Computed values

When Si–Ge bond cleavage in Si(GeH₃)(OH)₂-GeH₃ (a cluster model of SiGe) by HF₂⁻ in aqueous solution (1 M etchant, 4 more waters treated explicitly, associative channel) is calculated with PBE0-D3(BJ)/SMD//B3LYP-D4 (remark: this method missed its lab check; the change with temperature is unreliable; ωB97M-V's barriers for Ge and SiGe are far above those from measured etch rates), the log10 of the Eyring rate per bond in s⁻¹ (80 °C, 1 mol/L of etchant) is 4.3.

We ran PBE0-D3(BJ)/SMD//B3LYP-D4 on the reaction in which H₃PO₄ cleaves the Hf–N bond of HfF₃-NH₂, a model fragment of an oxidised hafnium nitride surface, in an aqueous medium (extra explicit waters: 3, etchant: 1 M, path: new group binds to the metal first) (remark: this method missed its lab check; the change with temperature is unreliable; the metal has fewer neighbors than in many solids, so may react far more easily than its film; the metal may hold too few waters; ωB97M-V's barriers on metals are below measured ones) and found that its log10 of the Eyring rate per bond in s⁻¹ (80 °C, 1 mol/L of etchant) is 4.5 and its log10 of the Eyring rate per bond in s⁻¹ (160 °C, 1 mol/L of etchant) is 5.9.

When wet-chemical oxidation of the Ge-Ge bond in the germanium model cluster Ge(GeH₃)₃-GeH₃ by aqueous H₂O₂ containing NH₃ (+3 explicit H2O, [preassociated etchant] = 1 M, one-step oxidation) is calculated with LC-ωPBE-D3(BJ)/SMD//B3LYP-D4 (remark: this method missed its lab check; the change with temperature is unreliable; ωB97M-V's barriers for Ge and SiGe are far above those from measured etch rates), the log10 of the Eyring rate per bond in s⁻¹ (80 °C, 1 mol/L of preassociated etchant) is -13.0.

When Si–N bond cleavage in Si(NHSiH₃)₂(NH₂)-NHSiH₃ (a silicon nitride cluster model) by OH⁻ with N(CH₃)₄⁺ in aqueous solution (microsolvated by 3 additional H2O, c(preassociated etchant) = 1 mol/L, associative path) is calculated with LC-ωPBE-D3(BJ)/SMD//B3LYP-D4 (remark: this method missed its lab check; the change with temperature is unreliable; ωB97M-V's Si-N barriers are far below those from measured etch rates), the log10 of the Eyring rate per bond in s⁻¹ (80 °C, 1 mol/L of preassociated etchant) is 4.1.

We ran LC-ωPBE-D3(BJ)/SMD//B3LYP-D4 on aq. HO₂⁻ oxidation of GeH₂(SiH₃)-SiH₃ (Ge-Si bond, cluster model for SiGe) (explicit solvation by 4 extra waters, 1 molar etchant, oxidation in more than one elementary step) (remark: this method missed its lab check; the change with temperature is unreliable; ωB97M-V's barriers for Ge and SiGe are far above those from measured etch rates) and found that its log10 of the Eyring rate per bond in s⁻¹ (80 °C, 1 mol/L of etchant) is 0.5.

When wet-chemical Ge-H bond oxidation by aqueous H₂SO₅ in a GeH₂(SiH₃)-H cluster representing SiGe (+3 explicit H2O, [preassociated etchant] = 1 M, one-step oxidation) is calculated with PBE0-D3(BJ)/SMD//B3LYP-D4 (remark: this method missed its lab check; the change with temperature is unreliable; B3LYP-D4 and ωB97M-V disagree, so the saddle may be misplaced; ωB97M-V's barriers for Ge and SiGe are far above those from measured etch rates), the log10 of the Eyring rate per bond in s⁻¹ (80 °C, 1 mol/L of preassociated etchant) is -3.8 and the log10 of the Eyring rate per bond in s⁻¹ (130 °C, 1 mol/L of preassociated etchant) is -2.7.

When the aqueous cleavage of the Ge-Ge bond of Ge(OH)-Ge at a corner of a ten-atom cage cut from germanium and capped with H, as on a (111) face (a cluster model of germanium) by F⁻ (explicit solvation by 3 extra waters, 1 molar etchant, direct channel, not via an adduct) is calculated with LC-ωPBE-D3(BJ)/SMD//B3LYP-D4 (remark: this method missed its lab check; the change with temperature is unreliable; ωB97M-V's barriers for Ge and SiGe are far above those from measured etch rates), the log10 of the Eyring rate per bond in s⁻¹ (80 °C, 1 mol/L of etchant) is -12.2.

We ran PBE0-D3(BJ)/SMD//B3LYP-D4 on the aqueous oxidation of the Si-Si bond of SiH(SiH3)(OH)-SiH3 (a cluster model of silicon) by ClO⁻ (3 further explicit waters, etchant at 1 mol/L, one-step oxidation) (remark: this method missed its lab check; the change with temperature is unreliable; only the oxidant's O transfer was searched, and its Cl transfer may be much faster) and found that its log10 of the Eyring rate per bond in s⁻¹ (80 °C, 1 mol/L of etchant) is 5.0.

When Ge–Si bond cleavage in GeH₂(SiH₃)-SiH₃ (a cluster model of SiGe) by OH⁻ in aqueous solution (explicit solvation by 6 extra waters, 1 molar etchant, direct channel, not via an adduct) is calculated with ωB97M-V/C-PCM//B3LYP-D4 (remark: this method missed its lab check; the change with temperature is unreliable; ωB97M-V's barriers for Ge and SiGe are far above those from measured etch rates), the log10 of the Eyring rate per bond in s⁻¹ (80 °C, 1 mol/L of etchant) is -6.5.

When hydrolytic cleavage of the silicon–oxygen bond of the SiO₂ model compound Si(OH)₂F-OSi(OH)₃ by H2O in an aqueous medium (associative mechanism, in pure water, 6 extra water molecules treated explicitly) is calculated with LC-ωPBE-D3(BJ)/SMD//B3LYP-D4 (remark: this method missed its lab check; the change with temperature is unreliable), the log10 of the Eyring rate per bond in s⁻¹ (80 °C, in pure water) is 5.0 and the log10 of the Eyring rate per bond in s⁻¹ (160 °C, in pure water) is 4.3.

We ran LC-ωPBE-D3(BJ)/SMD//B3LYP-D4 on the aqueous oxidation of the Si-Si bond of SiH2(NH2)-SiH3 (a cluster model of silicon-rich nitride) by H2O2 (3 further explicit waters, etchant at 1 mol/L, multistep oxidation) (remark: this method missed its lab check; the change with temperature is unreliable; probably overstates the barrier, as another protonated group would leave first) and found that its log10 of the Eyring rate per bond in s⁻¹ (80 °C, 1 mol/L of etchant) is -0.1.

When the OH⁻-induced splitting of the Si–N bond of the water-solvated silicon nitride cluster Si(NH₂)₃-NH₂ (1 M etchant, 2 more waters treated explicitly, associative channel) is calculated with PBE0-D3(BJ)/SMD//B3LYP-D4 (remark: this method missed its lab check; the change with temperature is unreliable; ωB97M-V's Si-N barriers are far below those from measured etch rates), the log10 of the Eyring rate per bond in s⁻¹ (80 °C, 1 mol/L of etchant) is 0.3.

When the aqueous cleavage of the Si-Si bond of Si(OH)3-SiH2SiH3 (a cluster model of silicon) by HF (3 further explicit waters, etchant at 1 mol/L, associative path) is calculated with ωB97M-V/C-PCM//B3LYP-D4 (remark: this method missed its lab check; the change with temperature is unreliable), the log10 of the Eyring rate per bond in s⁻¹ (80 °C, 1 mol/L of etchant) is 0.4.

We ran LC-ωPBE-D3(BJ)/SMD//B3LYP-D4 on the aqueous cleavage of the Si-O bond of Si(OH)3-OC(O)CH3 (a cluster model of deposited SiO2) by water (associative mechanism, in pure water, 3 extra water molecules treated explicitly) (remark: this method missed its lab check; the change with temperature is unreliable; rough, as its top isn't a saddle) and found that its log10 of the Eyring rate per bond in s⁻¹ (80 °C, in pure water) is 5.0 and its log10 of the Eyring rate per bond in s⁻¹ (160 °C, in pure water) is 4.9.

When the silicon nitride wet-etch step in which aqueous HF with HCl breaks the Si-N bond of the model cluster Si(NHSiH₃)F₂-NHSiH₃ (microsolvated by 3 additional H2O, c(preassociated etchant) = 1 mol/L, associative path) is calculated with r2SCAN-D4/SMD//B3LYP-D4 (remark: this method missed its lab check; the change with temperature is unreliable; ωB97M-V's Si-N barriers are far below those from measured etch rates), the log10 of the Eyring rate per bond in s⁻¹ (80 °C, 1 mol/L of preassociated etchant) is 4.8.

We ran r2SCAN-D4/SMD//B3LYP-D4 on Ge–O bond cleavage in Ge(OH)₃-OGe(OH)₃ (a cluster model of GeO₂) by F⁻ in aqueous solution (1 M etchant, 4 more waters treated explicitly, associative channel) (remark: this method missed its lab check; the change with temperature is unreliable) and found that its log10 of the Eyring rate per bond in s⁻¹ (80 °C, 1 mol/L of etchant) is 5.5.

When the aqueous cleavage of the Si-O bond of Si(OSiH3)F2-OSiH3 (a cluster model of SiO2) by H3PO4 (4 further explicit waters, etchant at 1 mol/L, associative path) is calculated with ωB97M-V/C-PCM//B3LYP-D4 (remark: this method missed its lab check; the change with temperature is unreliable), the log10 of the Eyring rate per bond in s⁻¹ (80 °C, 1 mol/L of etchant) is 2.1 and the log10 of the Eyring rate per bond in s⁻¹ (160 °C, 1 mol/L of etchant) is 2.1.

We ran ωB97M-V/C-PCM//B3LYP-D4 on Si–Ge bond cleavage in SiH(OH)₂-GeH₃ (a cluster model of SiGe) by NH₂O⁻ in aqueous solution (1 M etchant, 3 more waters treated explicitly, associative channel) (remark: this method missed its lab check; the change with temperature is unreliable; ωB97M-V's barriers for Ge and SiGe are far above those from measured etch rates) and found that its log10 of the Eyring rate per bond in s⁻¹ (80 °C, 1 mol/L of etchant) is 6.5.

When the breaking of the Si–H bond in SiH(OH)₂-H by aqueous OH⁻ (1 M etchant, 3 more waters treated explicitly, associative channel) is calculated with PBE0-D3(BJ)/SMD//B3LYP-D4 (remark: this method missed its lab check; the change with temperature is unreliable), the log10 of the Eyring rate per bond in s⁻¹ (80 °C, 1 mol/L of etchant) is 5.1.

We ran LC-ωPBE-D3(BJ)/SMD//B3LYP-D4 on Si–O bond cleavage in SiF₃-OSiF₃ (a cluster model of SiO₂) by HF₂⁻ in aqueous solution (1 M etchant, 3 more waters treated explicitly, associative channel) (remark: this method missed its lab check; the change with temperature is unreliable; rough, as its top isn't a saddle) and found that its log10 of the Eyring rate per bond in s⁻¹ (80 °C, 1 mol/L of etchant) is 7.0.

We ran PBE0-D3(BJ)/SMD//B3LYP-D4 on the aqueous cleavage of the Si-O bond of Si(OH)3-OSO2OH (a cluster model of SiO2 in sulfuric acid) by OH⁻ with N(CH3)4⁺ (microsolvated by 3 additional H2O, c(preassociated etchant) = 1 mol/L, associative path) (remark: this method missed its lab check; the change with temperature is unreliable; rough, as its top isn't a saddle) and found that its log10 of the Eyring rate per bond in s⁻¹ (80 °C, 1 mol/L of preassociated etchant) is 6.1.

When the reaction of F⁻(aq) with the low-k SiOCH model cluster Si(OSiH₃)(CH₃)₂-OSiH₃ that breaks the Si–O bond (1 M etchant, 3 more waters treated explicitly, associative channel) is calculated with r2SCAN-D4/SMD//B3LYP-D4 (remark: this method missed its lab check; the change with temperature is unreliable), the log10 of the Eyring rate per bond in s⁻¹ (80 °C, 1 mol/L of etchant) is -0.6.

We ran PBE0-D3(BJ)/SMD//B3LYP-D4 on the Si(OH)₃-OGe(OH)₃ + H₂F₃⁻ reaction (aqueous, Si-O cleavage, SiGe oxide cluster model) (1 M etchant, 3 more waters treated explicitly, associative channel) (remark: this method missed its lab check; the change with temperature is unreliable) and found that its log10 of the Eyring rate per bond in s⁻¹ (80 °C, 1 mol/L of etchant) is 5.0.

When the reaction in which HCl cleaves the Sn–N bond of Sn(OH)₃-NHSn(OH)₃, a model fragment of an oxidised tin nitride surface, in an aqueous medium (3 more waters included explicitly, 1 mol dm⁻³ etchant with its components already associated, metal first takes up the new ligand) is calculated with PBE0-D3(BJ)/SMD//B3LYP-D4 (remark: this method missed its lab check; the change with temperature is unreliable; the metal has fewer neighbors than in many solids, so may react far more easily than its film; the metal may hold too few waters; ωB97M-V's barriers on metals are below measured ones; forms with a further bridge, which can be much lower, were left out), the log10 of the Eyring rate per bond in s⁻¹ (80 °C, 1 mol/L of preassociated etchant) is 3.1.

When aqueous-phase scission of the gallium–oxygen bond in GaF₂(H₂O)-OGa(OH)₂(H₂O) (a molecular model for Ga₂O₃) by H₂O₂ (whose oxygen–oxygen bond stays intact) (extra explicit waters: 3, etchant: 1 M, path: new group binds to the metal first) is calculated with ωB97M-V/C-PCM//B3LYP-D4 (remark: this method missed its lab check; the change with temperature is unreliable; the metal has fewer neighbors than in many solids, so may react far more easily than its film; the metal may hold too few waters; ωB97M-V's barriers on metals are below measured ones; forms with a further bridge, which can be much lower, were left out), the log10 of the Eyring rate per bond in s⁻¹ (80 °C, 1 mol/L of etchant) is 6.4.

When the aqueous oxidation of the Si-Ge bond of SiH-Ge at a corner of a ten-atom cage cut from silicon and capped with H, as on a (111) face, with Si elsewhere (a cluster model of SiGe) by peracetic acid (one-step oxidation, [etchant] = 1 M, 3 extra explicit H2O) is calculated with ωB97M-V/C-PCM//B3LYP-D4 (remark: this method missed its lab check; the change with temperature is unreliable; ωB97M-V's barriers for Ge and SiGe are far above those from measured etch rates), the log10 of the Eyring rate per bond in s⁻¹ (80 °C, 1 mol/L of etchant) is -9.6.

When hydrolytic cleavage of the silicon–nitrogen bond of the SiBN model compound SiF₃-NHBH₂ by H2O in an aqueous medium (associative mechanism, in pure water, 3 extra water molecules treated explicitly) is calculated with DLPNO-CCSD(T)/CBS//B3LYP-D4 plus ωB97M-V/SMD solvation (remark: this method missed its lab check; the change with temperature is unreliable; ωB97M-V's Si-N barriers are far below those from measured etch rates), the log10 of the Eyring rate per bond in s⁻¹ (80 °C, in pure water) is 2.4 and the log10 of the Eyring rate per bond in s⁻¹ (160 °C, in pure water) is 2.9.

We ran r2SCAN-D4/SMD//B3LYP-D4 on the silicon nitride wet-etch step in which aqueous HF with H₃PO₄ breaks the Si-N bond of the model cluster Si(OH)₃-NHSi(OH)₃ (microsolvated by 3 additional H2O, c(preassociated etchant) = 1 mol/L, associative path) (remark: this method missed its lab check; the change with temperature is unreliable; rough, as its top isn't a saddle; ωB97M-V's Si-N barriers are far below those from measured etch rates) and found that its log10 of the Eyring rate per bond in s⁻¹ (80 °C, 1 mol/L of preassociated etchant) is 9.0 and its log10 of the Eyring rate per bond in s⁻¹ (160 °C, 1 mol/L of preassociated etchant) is 7.5.

When the H₂PO₄⁻-induced splitting of the Si–N bond of the water-solvated silicon nitride cluster Si(NH₂)₂F-N(SiH₃)₂ (1 M etchant, 3 more waters treated explicitly, associative channel) is calculated with PBE0-D3(BJ)/SMD//B3LYP-D4 (remark: this method missed its lab check; the change with temperature is unreliable; probably overstates the barrier, as another protonated group would leave first; ωB97M-V's Si-N barriers are far below those from measured etch rates), the log10 of the Eyring rate per bond in s⁻¹ (80 °C, 1 mol/L of etchant) is 5.4 and the log10 of the Eyring rate per bond in s⁻¹ (160 °C, 1 mol/L of etchant) is 5.7.

We ran PBE0-D3(BJ)/SMD//B3LYP-D4 on rupture of the Si-O bond of Si(OH)₂-O in cyclic Si(OH)₂O(SiH₂O)₃ by H₃PO₄ with H₃O⁺ in water, Si(OH)₂O(SiH₂O)₃ serving as a cluster model of SiO₂ (microsolvated by 3 additional H2O, c(preassociated etchant) = 1 mol/L, associative path) (remark: this method missed its lab check; the change with temperature is unreliable) and found that its log10 of the Eyring rate per bond in s⁻¹ (80 °C, 1 mol/L of preassociated etchant) is 0.8 and its log10 of the Eyring rate per bond in s⁻¹ (160 °C, 1 mol/L of preassociated etchant) is 0.8.

We ran ωB97M-V/C-PCM//B3LYP-D4 on the aqueous cleavage of the Si-F bond of Si(OH)3-F by OH⁻ (1 further explicit water, etchant at 1 mol/L, associative path) (remark: this method missed its lab check; the change with temperature is unreliable; with so few waters the barrier may be far off) and found that its log10 of the Eyring rate per bond in s⁻¹ (80 °C, 1 mol/L of etchant) is 6.8.

We ran LC-ωPBE-D3(BJ)/SMD//B3LYP-D4 on the aqueous cleavage of the Si-O bond of Si((CH2)3NH2)(OH)2-OSiH3 (a cluster model of a low-k film or a silane's monolayer) by acid hydrolysis with H3O⁺ (1 M etchant, 3 more waters treated explicitly, associative channel) (remark: this method missed its lab check; the change with temperature is unreliable) and found that its log10 of the Eyring rate per bond in s⁻¹ (80 °C, 1 mol/L of etchant) is -0.6 and its log10 of the Eyring rate per bond in s⁻¹ (160 °C, 1 mol/L of etchant) is 1.7.